{"compound": "anti-CdI2-type Ti2O", "method": "GGA-PBE", "in-plane ρλ product [10⁻¹⁶ Ω m²]": 21.70, "ρλ product along [001] [10⁻¹⁶ Ω m²]": 10.50}
{"compound": "Ti2NbRu4Al", "space_group": "R-3m", "system": "+0.8% biaxial strain in the (11-20) plane", "method": "GGA-PBE", "lattice parameter c [Å]": 21.61, "crystal density [g/cm^3]": 8.661, "mean NN distance [Å]": 2.646, "smallest first-neighbour distance of niobium [Å]": 2.665, "maximum first-shell Nb–neighbour separation r_max [Å]": 2.689, "strain component in the direction normal to (11-20) [%]": -0.659}